Computed values

Si(111), with one H on each top Si atom, after adsorbing 10.4 H per nm², 1.15 nm² cell | r2SCAN+rVV10 (remark: a rebuilt layer, which a real surface needn't reach; from a provisional projection) | ⟨ICOHP⟩ of intact Si–Si back bonds prior to surface modification (lifted surface Si bearing 1 added H) -5.55 eV | average ICOHP of the intact back bonds to Si after modification, for a lifted surface Si atom bonded to 1 added H -5.58 eV